DFT results

gas-phase fragmentation of the rearranged Mn(SiH3)(CO)4⁺ isomer to Mn(SiH3)(CO)3⁺ and CO / ωB97M-V//ωB97X-D3(BJ) (remark: not checked against measurements; far from the other functionals; a ground state's spin is unsure) / 0 K dissociation energy 0.78 eV
the gas-phase dissociation Pt(MeCp)Me2(NH2)⁻ (rearranged) → PtMe2(NH2)⁻ + MeCp / ωB97M-V//ωB97X-D3(BJ) (remark: not checked against measurements) / 0 K dissociation energy 1.49 eV
gas-phase dissociation YCl2(NEt2)⁺ → YCl(NEt2) + Cl⁺ / ωB97M-V//ωB97X-D3(BJ) (remark: not checked against measurements) / 0 K dissociation energy 10.87 eV
gas-phase dissociation PH(NEt2)2⁺ → P(NEt2)2 + H⁺ / ωB97M-V//ωB97X-D3(BJ) (remark: not checked against measurements) / 0 K dissociation energy 9.57 eV
gas-phase dissociation TeCl(NEt2)⁻ → Te(NEt2)⁻ + Cl / ωB97M-V//ωB97X-D3(BJ) (remark: not checked against measurements) / 0 K dissociation energy 2.57 eV